Calculated properties

We ran HSE06 on a gold atom occupying a nickel lattice site (site 5 of 5) in trigonal Co2Pd7Ni5 [P3m1] (20% Au doping) and found that its electronic density of states near the Fermi level (within about 0.4 eV) is 0.479 states/eV per atom, its spin polarisation of the electronic states near the Fermi level is -45.86 %, its total spin magnetic moment of the cell is 10.53 μ_B and its max. atomic spin moment ms is 2.277 μ_B. When a neutral platinum-on-gallium antisite defect in hexagonal CaPtGa [P-6m2] (simulation box of 36 atoms) is calculated with optB86b-vdW, the electronic density of states near the Fermi level (within about 0.4 eV) is 0.529 states/eV per atom. We ran r2SCAN+SOC on a niobium atom occupying a gold lattice site in A15 Ta3Au (sublattice concentration 1/8) and found that its electronic density of states near the Fermi level (within about 0.4 eV) is 0.948 states/eV per atom. When Gd substituting for In in Ti2InN [P63/mmc] (1 in 8) is calculated with PBEsol, the electronic density of states near the Fermi level (within about 0.4 eV) is 0.628 states/eV per atom, the spin polarisation of the electronic states near the Fermi level is 0.62 %, the total spin magnetic moment of the cell is 8.178 μ_B and the max. atomic spin moment ms is 7.145 μ_B.